SrFe2Al3 (space group Cmcm); DFT-r2SCAN; calculated band gap Eg 0.0 eV
Ca2ZrO4 (space group Pbam); GW (G₀W₀@r2SCAN); calculated band gap Eg 6.2 eV
C6H6ClN (space group P21/c); r2SCAN+rVV10; calculated band gap Eg 4.0 eV
(H3O)F (space group Pnma); DFT-HSE06; calculated band gap Eg 9.2 eV
FePdPt4 (space group P4/mmm); DFT-r2SCAN; calculated band gap Eg 0.0 eV
MnSn2F6 (space group C2/c); DFT-HSE06; calculated band gap Eg 4.1 eV
NiCr2O6 (space group P-1); DFT-HSE06; calculated band gap Eg 2.5 eV
C14H28MnN6O4S2 (space group P-1); DFT-HSE06; calculated band gap Eg 4.8 eV
CrNb3(PO4)6 (space group R3); DFT-HSE06; calculated band gap Eg 4.0 eV
Hf4FeCoP2 (space group Pm); DFT-r2SCAN; calculated band gap Eg 0.0 eV
Ag4TeO5 (space group C2/c); DFT-HSE06; calculated band gap Eg 1.0 eV
Gd3ONS2 (space group C2/m); DFT-HSE06; calculated band gap Eg 3.0 eV
PdN2F2 (space group C2/m); DFT-HSE06; calculated band gap Eg 3.0 eV
Hf10C9 (space group C2/c); DFT-r2SCAN; calculated band gap Eg 0.0 eV
Ag2CdSiTeS3 (space group Cm); DFT-HSE06; calculated band gap Eg 1.5 eV
CdNiRhF6 (space group P-31c); DFT-HSE06; calculated band gap Eg 2.7 eV
AgInSe2 (space group P3m1); r2SCAN+rVV10; calculated band gap Eg 0.0 eV [measured: AgInSe2 (chalcopyrite, I-42d): band gap 1.24 eV]
Na2HoMoO4(PO4) (space group Ibca); DFT-HSE06 (remark: 4f levels left out); calculated band gap Eg 5.8 eV
Ag2Zn3Al4 (space group P3m1); DFT-r2SCAN; calculated band gap Eg 0.0 eV
Sc4TiO4Se4 (space group C2/m); DFT-r2SCAN; calculated band gap Eg 0.2 eV
LiLa5Si4ON10 (space group P1); DFT-HSE06; calculated band gap Eg 3.4 eV
KB3SeO7 (space group P21/c); DFT-HSE06; calculated band gap Eg 6.0 eV
C12H12GdNaO12 (space group C2221); DFT-HSE06; calculated band gap Eg 3.8 eV
AgS2 (space group Cc); DFT-HSE06; calculated band gap Eg 2.6 eV